DFT results

K2LiCr3H12 (space group Pmna) / r²SCAN / net magnetic moment μ 0.0 μB/atom
CuPdO₂ (space group I4₁22) / r²SCAN+U / E(lowest non-altermagnetic order) − E(lowest altermagnetic order) -3.1 meV per magnetic atom
Sr₃Cu₄Tc₂O₉ (space group Cmme) / r²SCAN+U / density ρ 5.26 g/cc / ΔE vs. competing phases 167 meV/atom / total DOS at the Fermi energy 0.15 per eV per atom
Zn₂MoTc₂N₆ (space group P1) / r²SCAN / shear modulus μ 83 GPa / Young's modulus 222 GPa
Mn4Ir3Al4 (space group P4/mmm), (313) surface / r²SCAN / E_vac − EF 4.3 eV
Mo₈Te₃ (space group C2/m), without spin polarization / r²SCAN+rVV10 / E_f 0.1 eV atom⁻¹
Nb₅B₃ (space group P2/m) / r²SCAN / net magnetic moment μ 0.0 μB/atom
Na2ZnGe (space group P63/mmc) / r²SCAN / net magnetic moment μ 0.0 μB/atom
Na₂OsF₇ (space group Pnma) / r²SCAN / atomic volume 17 A^3/atom
BaScF (space group P4mm) / r²SCAN (remark: the magnetic order is undecided) / largest atomic magnetic moment 0.55 μ_B / magnetization 0.05 T / spin polarization ratio at the Fermi energy (absolute value) 50 % / energy change from FM to the most stable non-FM ordering -5 meV per magnetic atom
RbLiCu₂Cl₄ (space group I222) / HSE06 / calculated E_gap 3.7 eV
Ru₇B₃ (space group P6₃mc) / r²SCAN / E_f -0.1 eV atom⁻¹
Sr₇Ta₄V₂O₂₁ (space group P1) / r²SCAN / largest atomic magnetic moment 1.40 μ_B / magnetization 0.00 T / energy change from FM to the most stable non-FM ordering -28 meV per magnetic atom
MnCo₄Al₃ (space group Pmmm) / r²SCAN (remark: the magnetic order is undecided) / largest atomic magnetic moment 3.23 μ_B / magnetization 0.59 T / spin polarization ratio at the Fermi energy (absolute value) 41 % / energy change from FM to the most stable non-FM ordering 2 meV per magnetic atom
CoRh₃Zn₄ (space group Im-3m) / r²SCAN / shear modulus μ 78 GPa / Young's modulus 204 GPa
TbTiTaN4 (space group Pnma) / r²SCAN+rVV10 / E_f -1.7 eV atom⁻¹
Ti₃S₄F (space group P1) / r²SCAN+rVV10 / largest atomic magnetic moment 0.67 μ_B / magnetization 0.01 T / spin polarization ratio at the Fermi energy (absolute value) 12 %
V₄MnFe₃ (space group P-4m2), (211) surface / r²SCAN / surface energy σ 2.4 J/m2
Mn₄Fe₄F₂₅ (space group P1) / a test of r²SCAN+U's magnetic order (no splitting calculated) / average altermagnetic splitting ⟨ΔE⟩ from HSE06 0.000 eV
MnCoAsF (space group P4mm) / PET-OMat, harmonic, on a structure that the potential relaxed and DFT didn't / wavenumber of the lowest-lying q = 0 optical phonon computed with an ML potential (negative for an unstable mode) -63 cm⁻¹ / highest Γ-point phonon frequency without LO-TO splitting (machine-learning potential) 542 cm⁻¹ / MLIP maximum phonon frequency 542 cm⁻¹
MoNSeO7 (space group P21) / r²SCAN+rVV10 / atomic volume 13 A^3/atom
LiYZr2N4 (space group R-3m) / r²SCAN+rVV10 / density ρ 5.59 g/cc / ΔE vs. competing phases 45 meV/atom / cohesive energy per atom 6.42 eV atom⁻¹
Ca₃CTe (space group C2/m) / r²SCAN / atomic volume 31 A^3/atom
PtSb₄Si₄Te₁₁ (space group P1) / HSE06 / calculated E_gap 0.3 eV